Calculated properties

Within DFT-PBEsol, Cu3Au-type ScPt3 is found to have a lowest optical phonon at the zone centre (negative if imaginary) of 126.0 cm⁻¹.
Within Tersoff (force field), cubic gallium nitride (-1.2% isotropic strain within the (110) plane) is found to have a lowest optical phonon at the zone centre (negative if imaginary) of 800.7 cm⁻¹.
An isolated sheet of ordered W0.5Mo0.5S2 (isotropic in-plane strain of +1.5%) was studied in Stillinger-Weber (force field), where its lowest optical phonon at the zone centre (negative if imaginary) equals 140.2 cm⁻¹.
Within DFT (LDA), copper(III) oxide [#224] is found to have a lowest optical phonon at the zone centre (negative if imaginary) of -135.0 cm⁻¹.